First-principles data

Au<sub>2</sub>Bi<sub>4</sub>Lu<sub>5</sub>Ni<sub>4</sub>Pt<sub>4</sub>Sb<sub>4</sub>Sn<sub>2</sub>Y<sub>5</sub> [I-4], temperature: 300 | Boltzmann equation in PET-MAD, on a structure that the potential relaxed and DFT didn't | ratio of coherences' conductivity κ<sub>C</sub> to total lattice thermal conductivity at 300 K (Boltzmann equation, machine-learned force field): 14.00 % | four-phonon scattering fraction for heat-carrying phonons at 300 K (BTE, MLIP): 2.0 % | κ-weighted median phonon MFP (MLIP, BTE, 300 K): 81.1 nm | BTE-calculated a-axis lattice thermal conductivity κ<sub>L</sub> at T = 300 K using a machine learning potential (MLP): 1.85 W/mK | BTE-calculated LTC along the b axis at 300 K using a machine-learning force field (MLFF): 1.85 W/mK | lattice thermal conductivity κ<sub>L</sub> in the c direction at 300 K from the phonon BTE with a machine learning interatomic potential: 1.89 W/mK
Al<sub>2</sub>B<sub>5</sub> [C2/m] | r²SCAN | bulk modulus K: 190 GPa